First-principles data

Within SevenNet-l3i5 (machine-learned potential), Sc2Zr2O7 [Fd-3m, #227] is found to have a bulk modulus of 159 GPa.

S [R-3m, #166] was studied in r²SCAN+D3(BJ), where its density equals 2.482 g/cm³, its mean distance to the nearest neighbour equals 1.872 Å, its lattice constant a equals 3.173 Å, its lattice constant c equals 14.76 Å and its mean distance from the S site to its first shell of neighbours equals 1.872 Å. When S (octahedral (orthorhombic), Fddd) is measured, the density is 2.07 g/cm³ (273 K).

Within r²SCAN+rVV10, Ge2TeSe6 [C2/m] (+0.8% biaxial strain in the (010) plane) is found to have a volume of 24.9 Å³/atom.

Cl [Cmce, #64] (at 3 GPa) was studied in rev-vdW-DF2, where its lowest optical phonon at the zone centre (negative if imaginary) equals 55.44 cm⁻¹.

Re4Fe2PtNi3 [P4mm, #99] was studied in DFT-PBEsol, where its net moment equals 0.43 μB/atom.

Pb3Sn3S4Se2 [P3m1, #156] (-2% uniaxial strain along [11-20]) was studied in DFT-HSE06 (remark: doubtful: the cells may differ in a second way, such as a distortion that only some of them made, so their differences needn't come from the stated change), where its calculated band gap equals 0.34 eV.

TaW7 [C2/m, #12] was studied in PET-MAD-S 1.6 (machine-learned potential), where its shear modulus (Hill average) equals 118.0 GPa, its Young's modulus (Hill average) equals 300.7 GPa, its energy relative to the Immm structure equals -3.23 meV/atom, its Poisson's ratio (Hill average) equals 0.274, its longitudinal speed of sound in a polycrystal equals 4.484 km/s and its transverse speed of sound in a polycrystal equals 2.502 km/s.

Within DFT-HSE06, V2PdAu [P4/mmm, #123] (on the lattice of V2PdCu) is found to have a calculated band gap of 0.00 eV.